Simulation summary

r2SCAN+rVV10 gives the band of the umbrella of SiH3 bonded to Si (one mode per cell) at the reacting site after the step SiH3Cl(g) → SiH3* + Cl* (at two bonded surface atoms (bare Si and bare Si)) on otherwise H-passivated (110) surface of Si (1.3 nm² cell) (remark: the product may have lower forms) a ν̃_harm of 864 cm^-1 and a ν̃_harm with H replaced by ²H of 640 cm^-1.

r2SCAN+rVV10 gives a gain peak (mostly the bend of NH bonded to Hf and N) in the infrared difference spectrum (after less before, reacting groups only, field normal to the surface, 20 cm-1 line width) of the step O-HfCl3* + N2H4 → O-HfCl2(NHNH2)* + HCl (earlier: HfCl4 binds at O-H and loses Cl as HCl) on α-cristobalite SiO2(101) with 4.9 single silanols per nm² (1.6 nm² cell) (remark: such values missed their lab check in r2SCAN+rVV10; the product may have lower forms) a ν̃_harm of 1349 cm^-1.

r2SCAN+rVV10 gives a loss peak (mostly the antisymmetric N-H stretch of weakly hydrogen-bonded NH2 bonded to Si) in the infrared difference spectrum (after less before, reacting groups only, field normal to the surface, 20 cm-1 line width) of the step N-H* + SiH3(NiPr2) → N-SiH3* + HNiPr2 on β-Si₃N₄(0001) with 6.0 NH₂/nm² and 6.0 NH/nm² (1.5 nm² cell) (remark: such values missed their lab check in r2SCAN+rVV10; the product may have lower forms) a ν̃_harm of 3601 cm^-1.

r²SCAN predicts that the O–H complex (Oᵢ–Hᵢ) in monoclinic hafnium oxide (charge +1, at a 3-fold site of O, C1 symmetry, local vibrational mode: the 4th highest of 4, a bend or wag of H across its bond to O) (remark: may lie within the host's longitudinal optical band) has a ν_harm of 834 cm^-1 and an ω_harm (¹⁶O→¹⁸O, one O at 0.97 Å from defect H) of 832 cm^-1.